DFT (r2SCAN) predicts that Ba3NbSn2O9 (P-3m1) (remark: doubtful: the average over energy may be far from the value at the Fermi level itself, and can even change the other way) has a density of electronic states g(E) within roughly 0.4 eV on either side of the Fermi level of 0.269 states/eV per atom.
r²SCAN-L predicts that a neutral boron antisite on the silicon site (B_Si) in T2-Ta5B2Si (I4/mcm) (32-atom cell) has a density of electronic states g(E) within roughly 0.4 eV on either side of the Fermi level of 0.383 states/eV per atom.
TASK predicts that a neutral titanium antisite on the vanadium site (Ti_V) (site 2 of 2) in TiV2MoN4 (P3m1) (32-atom cell) has a density of electronic states g(E) within roughly 0.4 eV on either side of the Fermi level of 0.412 states/eV per atom.
DFT-PBEsol gives Ti2CrAg (P4/mmm) a density of electronic states g(E) within roughly 0.4 eV on either side of the Fermi level of 0.933 states/eV per atom, a G_VRH of 36.09 GPa, an E_VRH of 99.79 GPa, an elastic stiffness coefficient c11 of 238.1 GPa, an elastic stiffness coefficient c12 of 93.81 GPa and an elastic stiffness coefficient c13 of 119.0 GPa.